Computed values

| formula | space group | system | measured | method | result |
|---|---|---|---|---|---|
| Co2OS | P3m1 | - | - | PBEsol | length of lattice vector a 3.163 Å; c-axis length 5.571 Å; mass per unit volume 5.710 g/cm^3; average nearest-neighbor distance 1.947 Å |
| Pt5Pd2NiSi8 | Pm | +1.2% uniaxial strain along [010] | - | PBE | length of lattice vector a 5.964 Å; lattice parameter b 3.613 Å; c-axis length 11.12 Å; mass per unit volume 10.20 g/cm^3; average nearest-neighbor distance 2.417 Å; minimum first-shell coordination distance d$_{min}$ of Pt 2.372 Å |
| tantalum niobium nitride (Ta$_2$NbN$_3$) | Imm2, no. 44 | -0.75% uniaxial deformation along [010] | - | PBEsol | length of lattice vector a 2.933 Å; lattice parameter b 17.08 Å; c-axis length 5.079 Å; mass per unit volume 12.97 g/cm^3; average nearest-neighbor distance 2.208 Å; minimum first-shell coordination distance d$_{min}$ of N 2.201 Å |
| GaCuOTe | P3m1, no. 156 | - | - | PBEsol | length of lattice vector a 3.560 Å; c-axis length 6.610 Å; mass per unit volume 6.337 g/cm^3; average nearest-neighbor distance 2.156 Å; minimum first-shell coordination distance d$_{min}$ of Te 2.522 Å; maximum distance from Te to its first-shell neighbors 2.810 Å |
| ordered SrHf$_{0.5}$Zr$_{0.5}$O$_3$ | P4/mmm, no. 123 | - | - | PBEsol | length of lattice vector a 4.119 Å; c-axis length 8.239 Å; mass per unit volume 6.425 g/cm^3; average nearest-neighbor distance 2.230 Å |
| Pt2Si | P63/mmc | at 10 GPa | Pt2Si (I4/mmm) at ambient pressure: density 16.268 g/cm³ (X-ray) | PBE | length of lattice vector a 4.090 Å; mass per unit volume 16.06 g/cm^3; average nearest-neighbor distance 2.505 Å; average distance from the Pt site to the atoms in its nearest-neighbour shell 2.740 Å |
| manganese nickel oxide (Mn$_5$NiO$_8$) | P1, no. 1 | - | - | PBE+U | length of lattice vector a 6.030 Å; lattice parameter b 6.039 Å; c-axis length 6.046 Å |
| Na4MnN2S | P4/mmm | at 1.5 GPa | - | r2SCAN | length of lattice vector a 3.697 Å; c-axis length 8.582 Å; mass per unit volume 2.931 g/cm^3; average nearest-neighbor distance 2.250 Å; minimum first-shell coordination distance d$_{min}$ of Na 2.371 Å; maximum distance from Na to its first-shell neighbors 2.455 Å |
| iridium platinum nickel silicide (IrPt$_2$NiSi$_2$) | R-3m, no. 166 | pressure: 8 GPa | - | LDA | length of lattice vector a 3.289 Å; c-axis length 26.71 Å; mass per unit volume 13.89 g/cm^3; average nearest-neighbor distance 2.352 Å; minimum first-shell coordination distance d$_{min}$ of Ir 2.678 Å; maximum distance from Ir to its first-shell neighbors 2.678 Å |
| hafnium tin oxide (HfSnO$_4$) | Pmma, no. 51 | (100) plane strained biaxially by -3% | - | r2SCAN | length of lattice vector a 4.083 Å; lattice parameter b 6.263 Å; c-axis length 9.164 Å; mass per unit volume 5.119 g/cm^3; average nearest-neighbor distance 1.937 Å; minimum first-shell coordination distance d$_{min}$ of Sn 1.888 Å |
| WTiO4 | I-4m2 | -2% biaxial strain in the (001) plane | - | PBE | length of lattice vector a 3.852 Å; c-axis length 8.779 Å; mass per unit volume 7.540 g/cm^3; average nearest-neighbor distance 1.928 Å; minimum first-shell coordination distance d$_{min}$ of W 1.927 Å; maximum distance from W to its first-shell neighbors 2.074 Å |
| AuSbO$_2$ | R-3m, no. 166 | pressure: 10 GPa | - | PBEsol | length of lattice vector a 3.418 Å; c-axis length 18.49 Å; mass per unit volume 9.335 g/cm^3; average nearest-neighbor distance 2.053 Å; minimum first-shell coordination distance d$_{min}$ of O 1.984 Å; maximum distance from O to its first-shell neighbors 1.984 Å |